Calculated properties

Crystal & Space group & Case & Functional & Remark & Result \\
\hline
Ge5 Se1 Sn1 Te5 & Cm & under uniaxial strain of +1.5% in the [001] direction & PET-OMat-S (machine-learned potential) & - & E(ε) − E(0) 0.829 meV atom⁻¹; longitudinal stress in uniaxial tension (+) or compression (−) 0.653 GPa \\
Mg4 S7 Se1 Zn4 & P3m1 & biaxial ε_∥ = +1.5%, (10-10) plane & MACE-MPA-0 (machine-learned potential) & - & E(ε) − E(0) 3.108 meV atom⁻¹; ⟨σ_∥⟩ (tension positive) 1.486 GPa \\
Al3 La1 Pd4 & C2/m & biaxial ε_∥ = +1%, (0001) plane & PET-OMat-S (machine-learned potential) & - & E(ε) − E(0) 2.141 meV atom⁻¹; ⟨σ_∥⟩ (tension positive) 1.877 GPa \\
Ag2 Nb5 & I4/mmm & biaxial ε_∥ = -2.4%, (110) plane & PET-OMat-S (machine-learned potential) & - & E(ε) − E(0) 12.44 meV atom⁻¹; ⟨σ_∥⟩ (tension positive) -4.947 GPa \\
Cu2 Hg1 S1 Se3 Sn1 & Cm & under uniaxial strain of -0.5% in the [001] direction & vdW-DF-cx & - & E(ε) − E(0) 0.092 meV atom⁻¹; longitudinal stress in uniaxial tension (+) or compression (−) -0.233 GPa \\
C1 N4 Nb1 Zr4 & R3m & biaxial ε_∥ = +2.4%, (0001) plane & DFT-PBEsol & - & E(ε) − E(0) 20.34 meV atom⁻¹; ⟨σ_∥⟩ (tension positive) 11.28 GPa \\
double perovskite Ba₂MgUO₆ & - & biaxial ε_∥ = +3%, (111) plane & DFT-r2SCAN & - & E(ε) − E(0) 18.28 meV atom⁻¹; ⟨σ_∥⟩ (tension positive) 6.359 GPa \\
SnBr2 & Pnma & -3% uniaxial strain along [001] & DFT (LDA) & - & E(ε) − E(0) 1.049 meV atom⁻¹; longitudinal stress in uniaxial tension (+) or compression (−) -0.402 GPa \\
Cu1 I1 O6 Sr1 & P-31c & biaxial ε_∥ = -2%, (0001) plane & DFT-PBEsol & - & E(ε) − E(0) 8.084 meV atom⁻¹; ⟨σ_∥⟩ (tension positive) -4.663 GPa \\
elpasolite caesium silver bismuth chloride & - & biaxial ε_∥ = -0.75%, (001) plane & SevenNet-0 (machine-learned potential) & - & E(ε) − E(0) 0.243 meV atom⁻¹; ⟨σ_∥⟩ (tension positive) -0.165 GPa \\
Ge2 La1 Mo2 O16 Y3 & C2 & biaxial ε_∥ = +3%, (010) plane & MACE-MPA-0 (machine-learned potential) & - & E(ε) − E(0) 17.57 meV atom⁻¹; ⟨σ_∥⟩ (tension positive) 6.903 GPa \\
rocksalt barium monosulfide & - & biaxial ε_∥ = +1.6%, (111) plane & MACE-MPA-0 (machine-learned potential) & - & E(ε) − E(0) 4.079 meV atom⁻¹; ⟨σ_∥⟩ (tension positive) 1.196 GPa \\
Ag1 B1 C4 N3 P1 & R3m & under uniaxial strain of -2.4% in the [11-20] direction & DFT-r2SCAN & - & E(ε) − E(0) 0.472 meV atom⁻¹; longitudinal stress in uniaxial tension (+) or compression (−) -0.217 GPa \\
LuNb2Al4 & I4/mmm & +1% biaxial strain in the (001) plane & PET-MAD-S 1.6 (machine-learned potential) & - & E(ε) − E(0) 2.455 meV atom⁻¹; ⟨σ_∥⟩ (tension positive) 2.153 GPa \\
Ba1 Mn1 O6 Os1 & P312 & biaxial ε_∥ = -1.5%, (0001) plane & SevenNet-0 (machine-learned potential) & - & E(ε) − E(0) 3.538 meV atom⁻¹; ⟨σ_∥⟩ (tension positive) -2.431 GPa \\
Cs2Sr2PAs & P4mm & -2.25% biaxial strain in the (001) plane & DFT-r2SCAN & - & E(ε) − E(0) 4.881 meV atom⁻¹; ⟨σ_∥⟩ (tension positive) -0.836 GPa \\
Na2 Se2 Sr1 & P-3m1 & biaxial ε_∥ = -1%, (11-20) plane & DFT-PBEsol & - & E(ε) − E(0) 1.369 meV atom⁻¹; ⟨σ_∥⟩ (tension positive) -0.640 GPa \\
Hf1 In4 Rh6 Ti1 & Amm2 & biaxial ε_∥ = -1%, (001) plane & PET-MAD-S 1.6 (machine-learned potential) & doubtful: it relaxed to a cell whose proportions differ from the given one's by over 8% & E(ε) − E(0) 2.670 meV atom⁻¹; ⟨σ_∥⟩ (tension positive) -2.606 GPa \\
beta-TaNO & P21/c & +2.25% shear strain between [001] and [010] & DFT-r2SCAN & - & E(ε) − E(0) 1.932 meV atom⁻¹; σ_shear 2.575 GPa \\
Hf1 S3 Zr1 & C2/m & under uniaxial strain of +2.4% in the [100] direction & PET-MAD-S 1.6 (machine-learned potential) & - & E(ε) − E(0) 4.326 meV atom⁻¹; longitudinal stress in uniaxial tension (+) or compression (−) 2.854 GPa \\
Ga5 Mn2 & P4/mbm & biaxial ε_∥ = +1.2%, (110) plane & DFT-r2SCAN & doubtful & E(ε) − E(0) 2.581 meV atom⁻¹; ⟨σ_∥⟩ (tension positive) 2.175 GPa \\
Fe4 Ni1 Pt1 & P6/mmm & biaxial ε_∥ = -1%, (0001) plane & EAM (force field) & - & E(ε) − E(0) 3.331 meV atom⁻¹; ⟨σ_∥⟩ (tension positive) -4.811 GPa \\
gallium orthoniobate & C2/m & [100] axis strained by +1.5%, remaining dimensions unchanged & PET-OMat-S (machine-learned potential) & - & E(ε) − E(0) 1.993 meV atom⁻¹; longitudinal stress in uniaxial tension (+) or compression (−) 3.197 GPa \\
Ge1 O10 Sc4 Si1 & I-4m2 & shear strain of +3% between the [110] and [001] directions & DFT-PBEsol & - & E(ε) − E(0) 2.987 meV atom⁻¹; σ_shear 2.505 GPa \\
In3GaTeSe3 & R3m & -1.6% uniaxial strain along [11-20] & r2SCAN+D3(BJ) & - & E(ε) − E(0) 1.550 meV atom⁻¹; longitudinal stress in uniaxial tension (+) or compression (−) -1.021 GPa \\
BaCo2Si & P63/mmc & -3.6% biaxial strain in the (0001) plane & DFT (LDA) & doubtful & E(ε) − E(0) 39.20 meV atom⁻¹; ⟨σ_∥⟩ (tension positive) -10.10 GPa \\
caesium hydride & Pm-3m & biaxial ε_∥ = +2%, (111) plane & PET-OMAD-S (machine-learned potential) & - & E(ε) − E(0) 1.446 meV atom⁻¹; ⟨σ_∥⟩ (tension positive) 0.437 GPa \\
Cu4ZnHgSn2Se6Te2 & Cm & -1.5% uniaxial strain along [010] & DFT-r2SCAN & - & E(ε) − E(0) 1.162 meV atom⁻¹; longitudinal stress in uniaxial tension (+) or compression (−) -0.951 GPa \\
Al1 As4 Ga5 P2 & Pmm2 & shear strain of +1.8% between the [010] and [001] directions & PET-MAD-S 1.6 (machine-learned potential) & - & E(ε) − E(0) 1.381 meV atom⁻¹; σ_shear 1.058 GPa \\
bismuth oxyselenide & I4/mmm & shear strain of +2.25% between the [001] and [100] directions & DFT (LDA) & - & E(ε) − E(0) 0.640 meV atom⁻¹; σ_shear 0.515 GPa \\
Bi4 Cu1 Pd3 Sr2 & P-4m2 & under uniaxial strain of -2.4% in the [100] direction & MACE-MPA-0 (machine-learned potential) & - & E(ε) − E(0) 2.071 meV atom⁻¹; longitudinal stress in uniaxial tension (+) or compression (−) -1.041 GPa \\
Al2 Ga3 In1 N6 & C222 & biaxial ε_∥ = -3%, (001) plane & PET-OMAD-S (machine-learned potential) & - & E(ε) − E(0) 16.49 meV atom⁻¹; ⟨σ_∥⟩ (tension positive) -7.781 GPa \\